Computed values

When the oxidation of the Ge–H bond in the SiGe cluster model GeH(SiH<sub>3</sub>)F–H by H<sub>2</sub>O<sub>2</sub> in aqueous solution (with 3 extra water molecules treated explicitly, 1 mol L⁻¹ etchant, oxidation via a multistep mechanism) is calculated with DLPNO-CCSD(T)/CBS//B3LYP-D4 plus ωB97M-V/SMD solvation (remark: this method missed its lab check; ωB97M-V's barriers for Ge and SiGe are far above those from measured etch rates), the ΔG‡(25 °C, largest rise from reactants or any earlier minimum) is 148.2 kJ/mol and the log10 of the pseudo-first-order Eyring rate constant per bond in s⁻¹ at 25 °C and 1 mol/L etchant is -13.2.